Simulation summary

When KCuSe (P63/mmc) is calculated with HSE06, the calculated least direct gap is 1.35 eV and the calculated band gap with spin-orbit coupling is 1.30 eV.
When Al$_2$Ga$_2$BeO$_7$ (P2$_1$) is calculated with r2SCAN, the density is 4.91 g/cm³ and the cohesive energy is 5.71 eV/atom.
We ran MS2 on Zn$_3$Sr$_3$Ge$_4$O$_{14}$ (P1) and found that its formation energy is -2.06 eV/atom.
When MnNiO$_3$ (R3c) is calculated with HSE06, the magnetic moment is 0.20 μB/atom. In experiments on MnNiO3 (R-3), the saturation moment per atom is 0.088 μB (298 K, room temperature, not ground state).
When a (110) slab of Pb$_5$TlCs$_6$Br$_{18}$ (P$\bar{1}$) is calculated with r²SCAN+rVV10 (remark: perhaps lowered by a distortion), the surface energy is 0.25 J/m2.
When Ta$_8$ZrGd$_7$O$_{32}$ (C2) is calculated with r2SCAN, the density is 8.75 g/cm³, the energy above competing phases is 24 meV/atom and the cohesive energy is 7.39 eV/atom.
When GaMg$_4$LiF$_{12}$ (I4$_1$md) is calculated with HSE06, the calculated band gap is 8.48 eV.
When LaAg13Al12O26 (P-1) is calculated with r2SCAN, the formation energy is -2.15 eV/atom.
When Sn$_{16}$Ni$_{16}$Zr$_{15}$Sb (I$\bar{4}$3m) is calculated with r2SCAN, the shear modulus is 78 GPa and the Young's modulus is 194 GPa.
We ran r²SCAN+rVV10 on a (010) slab of As$_2$S$_3$ (P2$_1$/c) and found that its ionization potential is 6.02 eV.
When SnIn$_2$ZnSb$_4$ (I$\bar{4}$2m) is calculated with r²SCAN+rVV10, the volume is 32.9 Å³/atom.
We ran r2SCAN on the (101) surface of TaNbSi (Fmmm) and found that its adsorption energy of whole CH4 in r2SCAN is -0.32 eV.